Compound; System; Method; Remark; Areal density of contacts from the film's Al to the electrode's Co [per nm²]; Shortest length of contacts from the film's Al to the electrode's Co [Å]; Mean length of contacts from the film's Al to the electrode's Co [Å]; Areal density of contacts from the film's Al to the electrode's Si [per nm²]; Shortest length of contacts from the film's Al to the electrode's Si [Å]; Mean length of contacts from the film's Al to the electrode's Si [Å]
CoSi2(110)/w-AlN(0001)/CoSi2(110) heterostructure under short-circuit boundary conditions; 8 cation planes thick, fluorite-type CoSi2 strained to fit the film, abrupt single-domain model, at the interface that the polarization points away from; r²SCAN+rVV10; not checked against measurements; 6.0; 2.49; 2.66; 7.2; 2.73; 2.74